First-principles data

formula & symmetry & method & result \\
\hline
CoIrCaSi₂ & I-4m2, No. 119 & HSE & elastic constant C33 209.6 GPa; elastic constant C44 90.29 GPa; Poisson's ratio (Hill average) 0.213; longitudinal speed of sound in a polycrystal 6.001 km/s; transverse speed of sound in a polycrystal 3.624 km/s; elastic Debye temperature 476.1 K \\
CdRb₃H₅ & I4/mcm, No. 140 & GGA-PBEsol & bulk modulus 15 GPa \\